With HSE06 on r²SCAN+rVV10 geometries, we obtain for 2H-MoSe2 (P63/mmc) with Ta on 4.17% of the Mo sites (6.7×10²⁰ cm⁻³) (bulk layered crystal, periodic array of neutral dopants, at the undoped r2SCAN+rVV10 lattice, no spin-orbit coupling) (remark: not checked against measurements) an energy of the conduction valley at 0.25 of the way from K to H relative to the band edge (undoped host) of 0.170 eV, a change on doping in the energy of the conduction valley at 0.25 of the way from K to H relative to the band edge of 0.009 eV, a depth of the valence valley at K below the valence band edge (undoped host) of 0.272 eV and a change on doping in the depth of the valence valley at K below the valence band edge of -0.038 eV.
With LAK on r²SCAN+rVV10 geometries, we obtain for 2H-MoSe2 (P63/mmc) with a substitutional Nb_Mo density of 6.7×10²⁰ cm⁻³ (4.17% of the Mo sublattice) (ordered uncharged dopants in a bulk layered crystal, r2SCAN+rVV10-optimized lattice of the undoped material, spin-orbit effects ignored) (remark: not checked against measurements) an energy of the conduction valley at 0.25 of the way from K to H relative to the band edge (undoped host) of 0.172 eV, a change on doping in the energy of the conduction valley at 0.25 of the way from K to H relative to the band edge of 0.015 eV, a depth of the valence valley at K below the valence band edge (undoped host) of 0.315 eV and a change on doping in the depth of the valence valley at K below the valence band edge of -0.054 eV.
Calculations on substitutionally doped 2H-MoSe2 (P63/mmc, Ta on Mo, site fraction 12.5%, N_Ta = 2.0×10²¹ cm⁻³) (ordered uncharged dopants in a bulk layered crystal, r2SCAN+rVV10-optimized lattice of the undoped material, spin-orbit effects ignored) with LAK on r²SCAN+rVV10 geometries (remark: not checked against measurements) yield an energy of the conduction valley at 0.25 of the way from K to H relative to the band edge (undoped host) of 0.172 eV, a change on doping in the energy of the conduction valley at 0.25 of the way from K to H relative to the band edge of 0.022 eV, a depth of the valence valley at K below the valence band edge (undoped host) of 0.315 eV and a change on doping in the depth of the valence valley at K below the valence band edge of 0.051 eV.
With r²SCAN on r²SCAN+rVV10 geometries, we obtain for 2H-WS2 (P63/mmc) with N on 6.25% of the S sites (2.3×10²¹ cm⁻³) (bulk layered crystal, periodic array of neutral dopants, at the undoped r2SCAN+rVV10 lattice, no spin-orbit coupling) (remark: not checked against measurements; its carriers are neither clearly free nor bound) an energy of the conduction valley at 0.25 of the way from K to H relative to the band edge (undoped host) of 0.169 eV and a change on doping in the energy of the conduction valley at 0.25 of the way from K to H relative to the band edge of -0.269 eV.
With TASK on r²SCAN+rVV10 geometries, we obtain for 2H-WS2 (P63/mmc) with a substitutional Ta_W density of 7.7×10²⁰ cm⁻³ (4.17% of the W sublattice) (ordered uncharged dopants in a bulk layered crystal, r2SCAN+rVV10-optimized lattice of the undoped material, spin-orbit effects ignored) (remark: not checked against measurements) an energy of the conduction valley at 0.25 of the way from K to H relative to the band edge (undoped host) of 0.022 eV and a change on doping in the energy of the conduction valley at 0.25 of the way from K to H relative to the band edge of 0.036 eV.
With LAK on r²SCAN+rVV10 geometries, we obtain for substitutionally doped 2H-WSe2 (P63/mmc, P on Se, site fraction 6.25%, N_P = 2.0×10²¹ cm⁻³) (ordered uncharged dopants in a bulk layered crystal, r2SCAN+rVV10-optimized lattice of the undoped material, spin-orbit effects ignored) (remark: not checked against measurements) an energy of the conduction valley at 0.25 of the way from K to H relative to the band edge (undoped host) of 0.263 eV, a change on doping in the energy of the conduction valley at 0.25 of the way from K to H relative to the band edge of -0.063 eV, a depth of the valence valley at K below the valence band edge (undoped host) of 0.223 eV and a change on doping in the depth of the valence valley at K below the valence band edge of 0.278 eV.
Calculations on 2H-MoSe2 (P63/mmc) with P on 1.56% of the Se sites (5.0×10²⁰ cm⁻³) (bulk layered crystal, periodic array of neutral dopants, at the undoped r2SCAN+rVV10 lattice, no spin-orbit coupling) with r²SCAN on r²SCAN+rVV10 geometries (remark: not checked against measurements) yield an energy of the conduction valley at 0.25 of the way from K to H relative to the band edge (undoped host) of 0.179 eV, a change on doping in the energy of the conduction valley at 0.25 of the way from K to H relative to the band edge of -0.017 eV, a depth of the valence valley at K below the valence band edge (undoped host) of 0.323 eV and a change on doping in the depth of the valence valley at K below the valence band edge of 0.029 eV.